Compound	Symmetry	Case	Theory	Remark	Result
Si-O bond breaking by H2O in the water-solvated Si(OSiH3)3-OH cluster model of SiO2	-	3 further explicit waters, in pure water, associative path	PBE0-D3(BJ)/SMD//B3LYP-D4	this method missed its lab check; the change with temperature is unreliable	log10(k_Eyring/s⁻¹) per bond at 80 °C in pure water -0.1; log10(k_Eyring/s⁻¹) per bond at 160 °C in pure water 0.5
wurtzite AlN with La on 4.17% of the cation sites	-	stress-free, one quasi-random Al46La2N48 cell	r²SCAN+rVV10	this method missed its lab check	piezoelectric coupling coefficient k_t^2 6.9 %
TiCl4 in the solid state	-	molecular crystal, space group P21/c, 4 formula units per primitive cell	PBE0-D4//rev-vdW-DF2	the same calculation in rev-vdW-DF2 missed its lab check on differences between like compounds	vibrationless sublimation energy Δ_subE at 0 K 56.1 kJ mol⁻¹; heat of sublimation at 298 K 51.1 kJ mol⁻¹; ΔE_disp (D4 part of the static sublimation energy) 64.1 kJ mol⁻¹
a-SiO2 with an OH site density of 4.1 sites/nm²	-	reaction O-H* + MoOCl4 → O-MoOCl3* + HCl at a full inhibitor layer of acetic acid (bound by AcOH + OH* → C2H3O2* + H2O; 3.4 per nm²), less one molecule per cell,, 1.45 nm² cell	r²SCAN+rVV10	not checked against measurements; one patch of a glass that a learned potential made; the slab has a lower form	TS energy relative to separated reactants 0.20 eV; activation energy E_a referenced to the adsorbed state 1.17 eV; change in transition-state energy due to the inhibitor (inhibited − uninhibited, most favorable site on each) 0.64 eV; ΔE_r for forming the adsorbed products from the non-interacting reactants -0.53 eV; ΔE, separated reactants → separated products -0.24 eV
a-In–Ga–Zn–O with cation ratio In:Ga:Zn = 2:1:2	-	In atom (bonded to 5 O; to 6 O without the defect; 2.58 Å from the defect) at an O vacancy holding one H (charge +1; as H on metal; the missing O was bonded to 3 In; nearest metals In at 2.1 Å, In at 2.1 Å, In at 2.6 Å, In at 3.3 Å and Zn at 3.5 Å)	HSE06 on r²SCAN geometries	such values missed their lab check, which had only other elements; a learned potential made the glass	C_Q (e²qQ/h) of ¹¹⁵In -326 MHz
amorphous MoO3 with 4.1 OH per nm² (a model of molybdenum's native oxide)	-	reaction EtOH → OEt* + H* (by O-H scission; EtOH = ethanol), 1.46 nm² cell	ωB97M-V//r²SCAN+rVV10	not checked against measurements; one patch of a glass that a learned potential made	ΔE_r for forming the adsorbed products from the non-interacting reactants -0.79 eV
H at the Σ5 (210)[001] symmetric tilt grain boundary in fcc Cu	-	one solute atom per 0.86 nm²	PBEsol	the same calculation in r2SCAN missed its lab check	min E_seg vs. interstitial solute in bulk Cu (E_seg < 0: segregation favored) -0.26 eV
Ge–Si bond cleavage in GeH2(SiH3)-SiH3 (a cluster model of SiGe) by F⁻ in aqueous solution	-	3 further explicit waters, etchant at 1 mol/L, direct path with no adduct	r²SCAN-D4/SMD//B3LYP-D4	this method missed its lab check; ωB97M-V's barriers for Ge and SiGe are far above those from measured etch rates	Gibbs energy of activation at 25 °C taken as the largest increase from the reactants or any preceding minimum 174.2 kJ mol⁻¹; base-10 logarithm of the per-bond Eyring rate in s⁻¹ at 25 °C and an etchant concentration of 1 mol L⁻¹ -17.7
low-density a-InGaZnO4 (ρ = 5.53 g/cm³)	-	Zn atom (bonded to 4 O; to 5 O without the defect; 2.25 Å from the defect) at an O vacancy (charge 0; the missing O was bonded to 1 Ga and 3 Zn; nearest metals Zn at 1.7 Å, Ga at 1.8 Å, Zn at 2.2 Å, Zn at 3.3 Å and Zn at 3.5 Å)	LAK on r²SCAN geometries	such values missed their lab check; a learned potential made the glass	QCC C_Q for Zn-67 -33.4 MHz
gas-phase reaction LaCp2Et → LaCp2 + Et	-	-	PBE0-D3(BJ)	-	interatomic distance from lanthanum to the carbon atom of the leaving ligand in the reactant 2.484 Å; total Wiberg-Mayer bond index to the leaving ligand 0.77; relaxed bond stiffness (inverse compliance) of the bond being cleaved 119 N/m; Bader charge of the leaving ligand in the reactant -0.58 e; unrelaxed electronic dissociation energy 289 kJ mol⁻¹
amorphous In-Zn oxide (In:Zn = 1:3)	-	O atom (bonded to 3 Zn at 1.85 to 1.94 Å), defect-free, quenched sample 4	LAK on r²SCAN geometries	such values missed their lab check; a learned potential made the glass; the sign means little, as η is near 1	¹⁷O quadrupole coupling constant (C_Q) -1.98 MHz
reaction Rh(PF3)4(g) + e⁻ → Rh(PF3)3⁺(g) + PF3(g) + 2e⁻	-	-	B2GP-PLYP-D3(BJ)//ωB97X-D3(BJ)	not checked against measurements	thermodynamic threshold energy at 0 K 8.90 eV
hexagonal Si (silicon)	P6_3/mmc, No. 194	interstitial He at the I3 (T2) stacking fault on (0001), charge 0, relative to its lowest site in the bulk	PBEsol on rescaled r²SCAN geometries (VASP)	not checked against measurements	E_site at d = 0.0 Å from the fault center (next to 6 Si) -0.003 eV
Si-substituted Pca2₁ Hf0.5Zr0.5O2, 6.25% of cation sites	-	(111) film at -2% biaxial strain, one quasi-random Hf15Zr15Si2O64 cell, uniform polarization reversal through the tetragonal structure	r²SCAN+rVV10	not checked against measurements; the tetragonal structure is distorted	reaction energy of polarization switching, E_final − E_initial, without dopant rearrangement 5.1 meV per formula unit; P_s along c (ΔP/2) 40.3 μC cm⁻²; out-of-plane P_s 24.2 μC cm⁻²
gas-phase reaction Te(NEt2)2 → Te(NHEt)(NEt2) + C2H4	-	-	transition-state theory on ωB97M-V//PBE0-D3(BJ)	not checked against measurements	lg(k∞/s⁻¹) at T = 200 °C -16.6; lg(k∞/s⁻¹) at T = 300 °C -11.3; lg(k∞/s⁻¹) at T = 400 °C -7.7
YCu2Si2	I4/mmm	(001) top surface, current in that plane and perpendicular to [100], single crystal with fully diffuse surfaces	r²SCAN + a Boltzmann size-effect model	not checked against measurements; its bulk resistivity comes from a calculation that missed its lab check	film resistivity ρ at t = 5 nm, T = 295 K 19.4 uOhm cm; film resistivity ρ at t = 10 nm, T = 295 K 15.3 uOhm cm; film resistivity ρ at t = 20 nm, T = 295 K 12.8 uOhm cm
initially bare monoclinic ZrO2(-111), after replacing 5.3 O per nm² by 2 Cl each	-	1.33 nm² cell	r²SCAN+rVV10	a rebuilt layer, which a real surface needn't reach	number of back bonds broken in the simulation cell 1
elementary step CH3NH2* → CH3* + NH2* over (Ni,Si)-terminated NiSi(010) indexed with b < a < c	-	-	harmonic transition-state theory on RPBE//rev-vdW-DF2	-	base-10 logarithm of the forward reaction rate constant in s⁻¹ at 200 °C -6.3; base-10 logarithm of the forward reaction rate constant in s⁻¹ at 300 °C -2.8; base-10 logarithm of the forward reaction rate constant in s⁻¹ at 400 °C -0.3; lg(k_rev/s⁻¹) at 300 °C, site-normalised, unit coverages -9.9; log10 of the reactive sticking probability at 300 °C -13.8
reaction AlH(N(CH3)2)2* → AlH(N(CH3)2)* + N(CH3)2* on Al/Co-terminated CoAl(110)	-	-	rev-vdW-DF2	this method puts whole depositions too far uphill	reaction energy with each species adsorbed separately 0.24 eV
Br⁺ fragment ion production via e⁻ + GeH2Br → GeH2 + Br⁺ + 2e⁻ in the gas phase	-	-	ωB97M-V//ωB97X-D3(BJ)	not checked against measurements	thermodynamic threshold energy at 0 K 14.04 eV
Mo(110), with half a layer of O in threefold hollows (2×1)	-	intact adsorbed EtI, coverage 0.89 per nm²	r²SCAN on r²SCAN+rVV10 geometries	-	Φ (with adsorbate) 4.09 eV
gas-phase ion-pair formation e⁻ + IrMe → Ir⁻ + CH3⁺ + e⁻	-	-	PBE0-D3(BJ)//ωB97X-D3(BJ)	not checked against measurements	thermodynamic threshold energy at 0 K 11.35 eV
cubic Ir (iridium)	Fm-3m, No. 225	open ledge with line direction [11-2] on the (111)-oriented surface, unreconstructed, one layer high, from the vicinal (243) surface with terraces 8.1 Å wide, mean over the Ir atoms with 9 neighbours within 3.25 Å	PBEsol	-	displacement Δz from the ideal bulk site along the outward normal of the vicinal surface -0.07 Å; mean bond-length relaxation (d − d_bulk)/d_bulk -1.1 %; occupied d-band center relative to the Fermi level -3.25 eV
wurtzite aluminum nitride	P6_3mc, No. 186	B interstitial, charge +1	r2SCAN	-	d_NN(B–N) 1.29 Å; B–N stretching force constant for the nearest N atom 62.0 eV/Å²; d_NN(B–Al) 1.96 Å; B–Al stretching force constant for the nearest Al atom 15.4 eV/Å²; 2nd to 4th shortest B–Al interatomic distance 2.42 Å; radial force constant k_r between B and each of the 2nd to 4th closest neighbouring Al atoms 3.4 eV/Å²